Calculated properties

1. orthorhombic VOSe in Cmmm, #65: DFT (PBE) magnetic moment per atom 0.35 μ_B/atom
2. rhombohedral Os$_2$LiK$_2$O$_6$ in R$\bar{3}$, #148: DFT (PBE) magnetic moment per atom 0.09 μ_B/atom
3. NiAs-type chromium monoantimonide, [11$\bar{2}$0] axis strained uniaxially by +1%: DFT-LDA magnetic moment per atom 1.39 μ_B/atom
4. orthorhombic VTiNb$_2$O$_8$ in Cmm2, #35: DFT (PBE) magnetic moment per atom 0.24 μ_B/atom
5. orthorhombic MnFeAgO$_4$ in Imma, #74: DFT (PBE) (remark: not the ground state) magnetic moment per atom 1.02 μ_B/atom
6. rhombohedral MnCoO$_3$ in R$\bar{3}$, #148, (0001) biaxial strain, ε = -0.8%: DFT-LDA (remark: not the ground state) magnetic moment per atom 1.20 μ_B/atom; vs observed: unstrained MnCoO3 (ilmenite, R-3): saturation moment per atom 0.14 μB (approximate, per formula unit)
7. Pt7Rh3 in P3m1: DFT (PBE) (remark: doubtful) magnetic moment per atom 0.01 μ_B/atom
8. orthorhombic Mn$_2$Cd$_4$O$_7$ in Cmce, #64: PBE+U magnetic moment per atom 0.00 μ_B/atom
9. hexagonal Ga$_3$Ni$_2$Y in P6/mmm, #191: DFT (PBE) magnetic moment per atom 0.00 μ_B/atom
10. V2SSe3 in P3m1: DFT (PBE) magnetic moment per atom 0.28 μ_B/atom
11. trigonal Ni$_5$Co$_6$Ru$_3$ in P3m1, #156: DFT (PBEsol) magnetic moment per atom 0.71 μ_B/atom
12. tetragonal CoFeMo$_4$B$_4$ in P4/m, #83, (110) biaxial strain, ε = +2%: DFT (PBE) magnetic moment per atom 0.21 μ_B/atom
13. orthorhombic Ni$_3$FeMn$_2$ in Pmmm, #47, [100] axis strained uniaxially by -1%: DFT (PBE) magnetic moment per atom 1.06 μ_B/atom
14. Mn2ZrTiO6 in R3, +0.5% uniaxial strain along [1-100]: DFT (PBEsol) magnetic moment per atom 0.00 μ_B/atom
15. orthorhombic WTiCo$_2$O$_8$ in Amm2, #38, in the Co$_2$ZrWO$_8$ lattice: DFT (PBE) magnetic moment per atom 0.67 μ_B/atom
16. orthorhombic NbRuO$_4$ in Cmmm, #65: PBE+rVV10L magnetic moment per atom 0.00 μ_B/atom
17. Ti4FeS8 in F-43m: DFT (PBEsol) magnetic moment per atom 0.20 μ_B/atom
18. monoclinic VCoCa$_2$O$_6$ in Cm, #8: PBE+U magnetic moment per atom 0.00 μ_B/atom
19. tetragonal Mn$_7$VC$_2$ in P4/mmm, #123: DFT (r2SCAN) (remark: doubtful) magnetic moment per atom 1.67 μ_B/atom
20. cubic iron platinum (FePt) in Pm$\bar{3}$m, #221: DFT (PBEsol) magnetic moment per atom 1.71 μ_B/atom; vs observed: FePt (L1_0, P4/mmm): saturation moment per atom 1.7 μB (approximate value, magnetometry)
21. RePtNiGa in F-43m: DFT (PBEsol) (remark: not the ground state) magnetic moment per atom 0.00 μ_B/atom
22. trigonal Co$_2$RuMnGe$_2$ in P$\bar{3}$m1, #164: DFT (PBE) magnetic moment per atom 0.84 μ_B/atom
23. EuSrO2 in P2/m, +3.6% uniaxial strain along [001]: HSEsol magnetic moment per atom 1.75 μ_B/atom
24. orthorhombic Ni$_3$PtFe$_2$Mn$_2$ in Amm2, #38: WC magnetic moment per atom 1.77 μ_B/atom
25. cubic Laves phase Co$_2$Hf, ferromagnetically ordered: DFT (r2SCAN) magnetic moment per atom 0.67 μ_B/atom
26. tetragonal SRO327 (Sr$_3$Ru$_2$O$_7$) in I4/mmm, #139, [110] axis strained uniaxially by -1.5%: DFT (PBE) magnetic moment per atom 0.33 μ_B/atom
27. Co2Si in I4/mmm, on the lattice of Pt2Si: RPBE magnetic moment per atom 0.57 μ_B/atom
28. monoclinic NiCdCl$_4$ in C2/m, #12, [010] axis strained uniaxially by +1.2%: PBE0 magnetic moment per atom 0.33 μ_B/atom
29. orthorhombic Al$_3$Ru$_2$Ti$_3$ in Pmm2, #25, +1.6% [100] uniaxial strain, lateral dimensions fixed: DFT (PBEsol) magnetic moment per atom 0.07 μ_B/atom
30. rhombohedral Pb$_3$Gd$_{14}$P$_{12}$ in R3, #146: PBE+U magnetic moment per atom 3.61 μ_B/atom
31. cubic AlPt$_2$Mn in Fm$\bar{3}$m, #225: revPBE magnetic moment per atom 1.05 μ_B/atom
32. rhombohedral Bi$_2$MnTe$_4$ in R$\bar{3}$m, #166, [11$\bar{2}$0] axis strained uniaxially by -1.5%: DFT-LDA magnetic moment per atom 0.71 μ_B/atom